Simulation summary

| Compound | Space group | Functional | Total magnetic moment per atom [Bohr magnetons per atom] |
|---|---|---|---|
| Ti6AlGe | P4/mmm | DFT-r2SCAN | 0.00 |
| hexagonal Lu2O3 | - | DFT-HSE06 | 0.00 |
| Ni2SBr2 | P63/mmc | r2SCAN+rVV10 | 0.00 |
| Eu2HIF2 | No. 156 | DFT-r2SCAN | 2.33 |
| ReSr2LiO6 | No. 14 | DFT-r2SCAN | 0.00 |
| RbNiAuF6 | I-4 | r2SCAN+U | 0.00 |
| VCoO3 | No. 12 | DFT-r2SCAN | 0.00 |
| AlLiS2 | No. 96 | DFT-r2SCAN | 0.00 |